DFT results

hydrogenated a-SiC containing 42 atom % H (Si$_{40}$C$_{44}$H$_{60}$ supercell), reaction Si-CH3 + H2 → Si-H + CH4 of one molecule with one Si-CH3 bond, at one 1.88 Å bond picked for a low transition state and for a low product, with the attacked Si bonded to 2 C and 2 Si, and the leaving C to 3 H and 1 Si at angles of 108°, 109° and 114° to the bond
functional: r2SCAN+rVV10
remark: the glass is a bond-switching model
theoretical electronic gap of the cell at k = 0 before the gas molecule enters: 2.84 eV
theoretical band gap E$_{g}$ of the simulation cell (Γ point, pre-reactive complex): 2.75 eV
theoretical E$_{g}$ (Γ point, TS): 2.60 eV
theoretical HOMO–LUMO gap of the product cell at Γ: 2.91 eV